crystal & system & theory & remark & surface stress along the 3.04 Å cell edge (tensile positive) [N/m] & surface stress τ transverse to the 3.04 Å unit-cell edge (τ > 0 tensile) [N/m] & absolute in-plane shear surface stress parallel to the 3.04 Å cell edge [N/m] \\
\hline
C2/m β-Ga$_{2}$O$_{3}$ as a free-standing (-201) film of 10 cation layers & Miller indices referred to a 12.2 × 3.0 × 5.8 Å cell, clean surface & r2SCAN+rVV10 & not checked against measurements & -2.62 & -2.25 & 0.00 \\